Within collision-limit rate theory on PBE0-D3(BJ)//ωB97X-D3(BJ), the gas-phase protolysis InCl3 + H2O2 → In(OOH)Cl2 + HCl (remark: the same calculation in ωB97M-V missed its lab check on rates; no saddle was found, and the real rate may be far lower) is found to have a log10 k_∞ at 100 °C (upper limit, k_∞ in cm³ molecule⁻¹ s⁻¹) of -21.7, a log10 k_∞ at 200 °C (upper limit, k_∞ in cm³ molecule⁻¹ s⁻¹) of -19.1, a log10 k_∞ at 300 °C (upper limit, k_∞ in cm³ molecule⁻¹ s⁻¹) of -17.4 and a log10 k_∞ at 400 °C (upper limit, k_∞ in cm³ molecule⁻¹ s⁻¹) of -16.1.
the protolytic elimination of HF from InF₃ + CH₃CH₂OH to form In(CH₃CH₂O)F₂ in the gas phase was studied in collision-limit rate theory on CCSD(T)//ωB97X-D3(BJ) (remark: the same calculation in ωB97M-V missed its lab check on rates; no saddle was found, and the real rate may be far lower; the pair may be trapped as a complex), where its log10 k_∞ at 100 °C (upper limit, k_∞ in cm³ molecule⁻¹ s⁻¹) equals -11.1, its log10 k_∞ at 200 °C (upper limit, k_∞ in cm³ molecule⁻¹ s⁻¹) equals -10.9, its log10 k_∞ at 300 °C (upper limit, k_∞ in cm³ molecule⁻¹ s⁻¹) equals -10.8 and its log10 k_∞ at 400 °C (upper limit, k_∞ in cm³ molecule⁻¹ s⁻¹) equals -10.6.
the ligand-exchange pathway from WH₃(O)Cl + AlH₃ to WH₄(O) + AlH₂Cl in the gas phase was studied in collision-limit rate theory on r2SCAN-D4//ωB97X-D3(BJ) (remark: not checked against measurements; no saddle was found, and the real rate may be far lower; the pair may be trapped as a complex), where its log10 k_∞ at 100 °C (upper limit, k_∞ in cm³ molecule⁻¹ s⁻¹) equals -13.5, its log10 k_∞ at 200 °C (upper limit, k_∞ in cm³ molecule⁻¹ s⁻¹) equals -12.4, its log10 k_∞ at 300 °C (upper limit, k_∞ in cm³ molecule⁻¹ s⁻¹) equals -11.7 and its log10 k_∞ at 400 °C (upper limit, k_∞ in cm³ molecule⁻¹ s⁻¹) equals -11.2.
the protolytic elimination of HI from CuI + H₂O₂ to form Cu(OOH) in the gas phase was studied in collision-limit rate theory on r2SCAN-D4//ωB97X-D3(BJ) (remark: the same calculation in ωB97M-V missed its lab check on rates; no saddle was found, and the real rate may be far lower), where its log10 k_∞ at 100 °C (upper limit, k_∞ in cm³ molecule⁻¹ s⁻¹) equals -28.5, its log10 k_∞ at 200 °C (upper limit, k_∞ in cm³ molecule⁻¹ s⁻¹) equals -24.3, its log10 k_∞ at 300 °C (upper limit, k_∞ in cm³ molecule⁻¹ s⁻¹) equals -21.6 and its log10 k_∞ at 400 °C (upper limit, k_∞ in cm³ molecule⁻¹ s⁻¹) equals -19.7.
the gas-phase abstraction Sc(Me-amd)Cp2 + OH → Sc(CH3NC(CH3)NCH2)Cp2 + H2O (Me-amd: N,N'-dimethylacetamidinate) was studied in collision theory for hard spheres 5 Å across (remark: not checked against measurements; no saddle was found, and the real rate may be far lower), where its log10 k_∞ at 100 °C (upper limit, k_∞ in cm³ molecule⁻¹ s⁻¹) equals -9.3, its log10 k_∞ at 200 °C (upper limit, k_∞ in cm³ molecule⁻¹ s⁻¹) equals -9.2, its log10 k_∞ at 300 °C (upper limit, k_∞ in cm³ molecule⁻¹ s⁻¹) equals -9.2 and its log10 k_∞ at 400 °C (upper limit, k_∞ in cm³ molecule⁻¹ s⁻¹) equals -9.1.
Within collision-limit rate theory on PBE0-D3(BJ)//ωB97X-D3(BJ), the protolytic elimination of HCl from VCl₄ + HCOOH to form V(HCOO)Cl₃ in the gas phase (remark: the same calculation in ωB97M-V missed its lab check on rates; no saddle was found, and the real rate may be far lower; a second search found a slower path, over a saddle) is found to have a log10 k_∞ at 100 °C (upper limit, k_∞ in cm³ molecule⁻¹ s⁻¹) of -13.6, a log10 k_∞ at 200 °C (upper limit, k_∞ in cm³ molecule⁻¹ s⁻¹) of -12.8, a log10 k_∞ at 300 °C (upper limit, k_∞ in cm³ molecule⁻¹ s⁻¹) of -12.3 and a log10 k_∞ at 400 °C (upper limit, k_∞ in cm³ molecule⁻¹ s⁻¹) of -11.8.
Within collision-limit rate theory on PW6B95-D3(BJ)//ωB97X-D3(BJ), the protolytic elimination of HCl from ScCl₃ + CH₃OH to form Sc(CH₃O)Cl₂ in the gas phase (remark: the same calculation in ωB97M-V missed its lab check on rates; no saddle was found, and the real rate may be far lower; the pair may be trapped as a complex) is found to have a log10 k_∞ at 100 °C (upper limit, k_∞ in cm³ molecule⁻¹ s⁻¹) of -11.1, a log10 k_∞ at 200 °C (upper limit, k_∞ in cm³ molecule⁻¹ s⁻¹) of -10.8, a log10 k_∞ at 300 °C (upper limit, k_∞ in cm³ molecule⁻¹ s⁻¹) of -10.6 and a log10 k_∞ at 400 °C (upper limit, k_∞ in cm³ molecule⁻¹ s⁻¹) of -10.4.
the gas-phase silylation ScBr3 + SiHCl3 → Sc(SiCl3)Br2 + HBr was studied in collision-limit rate theory on PBE0-D3(BJ)//ωB97X-D3(BJ) (remark: not checked against measurements; no saddle was found, and the real rate may be far lower; an atom bridges the metal and another atom in the product), where its log10 k_∞ at 100 °C (upper limit, k_∞ in cm³ molecule⁻¹ s⁻¹) equals -29.6, its log10 k_∞ at 200 °C (upper limit, k_∞ in cm³ molecule⁻¹ s⁻¹) equals -25.5, its log10 k_∞ at 300 °C (upper limit, k_∞ in cm³ molecule⁻¹ s⁻¹) equals -22.8 and its log10 k_∞ at 400 °C (upper limit, k_∞ in cm³ molecule⁻¹ s⁻¹) equals -20.8.
the gas-phase ligand exchange TaH(CH3O)4 + AlH3 → TaH2(CH3O)3 + AlH2(CH3O) was studied in collision-limit rate theory on PBE0-D3(BJ)//ωB97X-D3(BJ) (remark: not checked against measurements; no saddle was found, and the real rate may be far lower; the pair may be trapped as a complex), where its log10 k_∞ at 100 °C (upper limit, k_∞ in cm³ molecule⁻¹ s⁻¹) equals -9.7, its log10 k_∞ at 200 °C (upper limit, k_∞ in cm³ molecule⁻¹ s⁻¹) equals -9.5, its log10 k_∞ at 300 °C (upper limit, k_∞ in cm³ molecule⁻¹ s⁻¹) equals -9.4 and its log10 k_∞ at 400 °C (upper limit, k_∞ in cm³ molecule⁻¹ s⁻¹) equals -9.3.
the protolytic elimination of HCl from In(CH₃O)₂Cl + CH₃OH to form In(CH₃O)₃ in the gas phase was studied in collision-limit rate theory on r2SCAN-D4//ωB97X-D3(BJ) (remark: the same calculation in ωB97M-V missed its lab check on rates; no saddle was found, and the real rate may be far lower), where its log10 k_∞ at 100 °C (upper limit, k_∞ in cm³ molecule⁻¹ s⁻¹) equals -23.4, its log10 k_∞ at 200 °C (upper limit, k_∞ in cm³ molecule⁻¹ s⁻¹) equals -20.7, its log10 k_∞ at 300 °C (upper limit, k_∞ in cm³ molecule⁻¹ s⁻¹) equals -18.9 and its log10 k_∞ at 400 °C (upper limit, k_∞ in cm³ molecule⁻¹ s⁻¹) equals -17.7.
the protolytic elimination of HF from Al(OH)₂F + H₂O to form Al(OH)₃ in the gas phase was studied in collision-limit rate theory on r2SCAN-D4//ωB97X-D3(BJ) (remark: the same calculation in ωB97M-V missed its lab check on rates; no saddle was found, and the real rate may be far lower), where its log10 k_∞ at 100 °C (upper limit, k_∞ in cm³ molecule⁻¹ s⁻¹) equals -16.7, its log10 k_∞ at 200 °C (upper limit, k_∞ in cm³ molecule⁻¹ s⁻¹) equals -15.2, its log10 k_∞ at 300 °C (upper limit, k_∞ in cm³ molecule⁻¹ s⁻¹) equals -14.2 and its log10 k_∞ at 400 °C (upper limit, k_∞ in cm³ molecule⁻¹ s⁻¹) equals -13.5.
Within collision-limit rate theory on r2SCAN-D4//ωB97X-D3(BJ), the protolytic elimination of HCl from TiHCl₃ + H₂ to form TiH₂Cl₂ in the gas phase (remark: the same calculation in ωB97M-V missed its lab check on rates; no saddle was found, and the real rate may be far lower) is found to have a log10 k_∞ at 100 °C (upper limit, k_∞ in cm³ molecule⁻¹ s⁻¹) of -35.9, a log10 k_∞ at 200 °C (upper limit, k_∞ in cm³ molecule⁻¹ s⁻¹) of -29.9, a log10 k_∞ at 300 °C (upper limit, k_∞ in cm³ molecule⁻¹ s⁻¹) of -26.0 and a log10 k_∞ at 400 °C (upper limit, k_∞ in cm³ molecule⁻¹ s⁻¹) of -23.3.
Within collision-limit rate theory on PW6B95-D3(BJ)//ωB97X-D3(BJ), the gas-phase protolysis of Co(acac)2 by CH₃OH to Co(CH₃O)(acac) + Hacac (Hacac: acetylacetone (enol), acac: acetylacetonate) (remark: the same calculation in ωB97M-V missed its lab check on rates; no saddle was found, and the real rate may be far lower) is found to have a log10 k_∞ at 100 °C (upper limit, k_∞ in cm³ molecule⁻¹ s⁻¹) of -24.1, a log10 k_∞ at 200 °C (upper limit, k_∞ in cm³ molecule⁻¹ s⁻¹) of -20.5, a log10 k_∞ at 300 °C (upper limit, k_∞ in cm³ molecule⁻¹ s⁻¹) of -18.2 and a log10 k_∞ at 400 °C (upper limit, k_∞ in cm³ molecule⁻¹ s⁻¹) of -16.5.
the gas-phase protolysis TiH2CpCl + H2 → TiH3Cp + HCl was studied in collision-limit rate theory on ωB97M-V//ωB97X-D3(BJ) (remark: this method missed its lab check on rates; no saddle was found, and the real rate may be far lower), where its log10 k_∞ at 100 °C (upper limit, k_∞ in cm³ molecule⁻¹ s⁻¹) equals -35.6, its log10 k_∞ at 200 °C (upper limit, k_∞ in cm³ molecule⁻¹ s⁻¹) equals -29.7, its log10 k_∞ at 300 °C (upper limit, k_∞ in cm³ molecule⁻¹ s⁻¹) equals -25.8 and its log10 k_∞ at 400 °C (upper limit, k_∞ in cm³ molecule⁻¹ s⁻¹) equals -23.1.
Within collision-limit rate theory on CCSD(T)//ωB97X-D3(BJ), the ligand-exchange pathway from WOF₄ + Al(CH₃)₂Cl to WOClF₃ + Al(CH₃)₂F in the gas phase (remark: not checked against measurements; no saddle was found, and the real rate may be far lower; a second search found a slower path, over a saddle) is found to have a log10 k_∞ at 100 °C (upper limit, k_∞ in cm³ molecule⁻¹ s⁻¹) of -9.6, a log10 k_∞ at 200 °C (upper limit, k_∞ in cm³ molecule⁻¹ s⁻¹) of -9.6, a log10 k_∞ at 300 °C (upper limit, k_∞ in cm³ molecule⁻¹ s⁻¹) of -9.5 and a log10 k_∞ at 400 °C (upper limit, k_∞ in cm³ molecule⁻¹ s⁻¹) of -9.5.
the ligand-exchange pathway from TiHI₃ + BH₃ to TiH₂I₂ + BH₂I in the gas phase was studied in collision-limit rate theory on CCSD(T)//ωB97X-D3(BJ) (remark: not checked against measurements; no saddle was found, and the real rate may be far lower; the pair may be trapped as a complex), where its log10 k_∞ at 100 °C (upper limit, k_∞ in cm³ molecule⁻¹ s⁻¹) equals -26.0, its log10 k_∞ at 200 °C (upper limit, k_∞ in cm³ molecule⁻¹ s⁻¹) equals -22.1, its log10 k_∞ at 300 °C (upper limit, k_∞ in cm³ molecule⁻¹ s⁻¹) equals -19.6 and its log10 k_∞ at 400 °C (upper limit, k_∞ in cm³ molecule⁻¹ s⁻¹) equals -17.7.